Calculated properties

PBEsol+U predicts that substitutional tantalum on the uranium site (Ta_U) in Cs2US4 (cesium uranium sulfide) in No. 139 (substituted fraction x = 1/5) has a calculated width of the largest electronic gap close to EF of 0.835 eV and a calculated occupied-unoccupied gap of 0.000 eV.
HSE06 gives Cs2ZrI3Cl3 in No. 42 a calculated width of the largest electronic gap close to EF of 2.957 eV and a calculated occupied-unoccupied gap of 2.957 eV.
HISS gives substitutional oxygen on the fluorine site (O_F) (site 6 of 6) in a sheet of CuV2F12 (copper vanadium fluoride) (doped with 2.08% oxygen) a calculated width of the largest electronic gap close to EF of 2.902 eV, a calculated occupied-unoccupied gap of 2.902 eV, a net magnetic moment of the simulation cell (spin only) of 5 Bohr magnetons and a largest single-site spin moment (m_max) of 1.190 Bohr magnetons.
HSE06 predicts that the neutral selenium vacancy (V_Se) (next to 4 Mg) in Mg2Zn3SSe4 in No. 160 (periodic cell with 40 atoms) has a calculated width of the largest electronic gap close to EF of 1.943 eV and a calculated occupied-unoccupied gap of 1.943 eV.
sX-LDA gives Zn7S3Se4 in No. 160 a calculated width of the largest electronic gap close to EF of 2.314 eV and a calculated occupied-unoccupied gap of 2.314 eV.
HSE06 gives CaV2O5 in Pmmn (remark: not the ground state; doubtful) a calculated width of the largest electronic gap close to EF of 3.112 eV.
PBEsol gives GaAlPAs in No. 25 a calculated width of the largest electronic gap close to EF of 1.123 eV and a calculated occupied-unoccupied gap of 1.123 eV.
HSE06 predicts that the neutral oxygen interstitial (O_i) in Al2NP in No. 31 (periodic cell with 32 atoms) has a calculated width of the largest electronic gap close to EF of 1.020 eV and a calculated occupied-unoccupied gap of 1.020 eV.